DFT-PBEsol predicts that FeBC (P63mc) (remark: doubtful: it includes the strain energy of another functional's geometry) has an energy of formation of 0.05 eV/atom. DFT-PBE gives La2YAl3O9 (Cmmm) (+3% biaxial strain parallel to (001), zero out-of-plane strain) a mean electron mass of 0.56 m_e. DFT-PBE gives CdZnO2 (P-4m2) (+1.5% uniaxial strain along [100]) an energy relative to the unstrained cell of 0.755 meV/atom and a uniaxial stress, positive in tension of 1.171 GPa. rev-vdW-DF2 predicts that VSn2S6 (P-3m1) (at 2 GPa) has a change in volume of -5.168 %. DFT-PBE predicts that ScIn3C3 (P63/mmc) has a volume of 15.8 Å³/atom. RPBE+D3(BJ) gives gadolinium oxybromide (GdOBr) (P4/nmm) ((001)-plane biaxial strain: -3%) a largest spin moment on one atom of 6.983 μB. DFT-PBE gives a sheet of TiSnSSe3 (-1% uniaxial strain along a shortest lattice vector) a lowest optical phonon at the zone centre (negative if imaginary) of 51.45 cm⁻¹. rev-vdW-DF2 gives dinickel germanide (Ni2Ge) (P63/mmc) (remark: doubtful: it includes the strain energy of another functional's geometry) an energy of formation of -0.28 eV/atom. Measurements on Ni2Ge (Pnma) find a formation enthalpy of -0.3804 eV/atom.